We ran DFT (LDA) on BaPt2Si (Pmmn) and found that its density of states within about 0.2 eV of the Fermi level is 0.374 states/eV per atom.
We ran DFT (LDA) on trigonal BaFeRhO6 (P312) (at 1.5 GPa) and found that its density of states within about 0.2 eV of the Fermi level is 0.321 states/eV per atom, its spin polarisation near the Fermi level is 25.98 % and its largest spin moment on one atom is 1.580 μB.
We ran DFT-PBEsol on tetragonal In5CN4 (I4/m) and found that its density of states within about 0.2 eV of the Fermi level is 0.451 states/eV per atom.
When tetragonal V5S4 (I4/m) (+1% uniaxial strain along [001], other dimensions held) is calculated with DFT-PBEsol, the density of states within about 0.2 eV of the Fermi level is 0.639 states/eV per atom, the energy relative to the unstrained cell is 1.062 meV/atom and the uniaxial stress, positive in tension is 2.689 GPa.
When monoclinic Ni2AuAgIn4 (P2/m) is calculated with BEEF-vdW, the density of states within about 0.2 eV of the Fermi level is 0.448 states/eV per atom.
We ran HISS on V5Mo4 (P-3m1) (on the lattice of Nb5Mo4) and found that its density of states within about 0.2 eV of the Fermi level is 0.848 states/eV per atom.
We ran DFT-r2SCAN on monoclinic RuCo6 (C2/m) and found that its density of states within about 0.2 eV of the Fermi level is 0.696 states/eV per atom, its spin polarisation near the Fermi level is -53.14 % and its largest spin moment on one atom is 1.895 μB.
We ran HSEsol on hexagonal Y2Cu2Te (P-6m2) and found that its density of states within about 0.2 eV of the Fermi level is 0.451 states/eV per atom.
We ran DFT-r2SCAN on hexagonal V2GaSi (P6_3/mmc) (on the lattice of Ta2GaSi) and found that its density of states within about 0.2 eV of the Fermi level is 1.030 states/eV per atom.
When hexagonal LaZnPb (P6_3mc) is calculated with MN12-SX, the density of states within about 0.2 eV of the Fermi level is 0.496 states/eV per atom.
When rhombohedral Ag3Au3O4 (R-3m) (+3.6% uniaxial strain along [0001]) is calculated with TASK, the density of states within about 0.2 eV of the Fermi level is 0.712 states/eV per atom.
We ran DFT-r2SCAN on orthorhombic TaV2Si6 (C222) and found that its density of states within about 0.2 eV of the Fermi level is 0.443 states/eV per atom.